DFT results

| Crystal | Space group | Case | Method | Remark | Separation of the tantalum–oxygen neighbours most extended by the load when sheared to 17.5% strain [angstrom] | Separation of the tantalum–oxygen neighbours most extended by the load when sheared to 18.4% strain [angstrom] | Separation of the tantalum–oxygen neighbours most extended by the load when sheared to 19.2% strain [angstrom] | Separation of the tantalum–oxygen neighbours most extended by the load when sheared to 21% strain [angstrom] |
|---|---|---|---|---|---|---|---|---|
| rhombohedral lithium metatantalate | R3c, no. 161 | LiNbO<sub>3</sub>-type phase, under pure shear stress on (11-20) along [1-100] | r2SCAN | past the first instability in r2SCAN | 2.470 | 2.532 | 2.614 | 3.015 |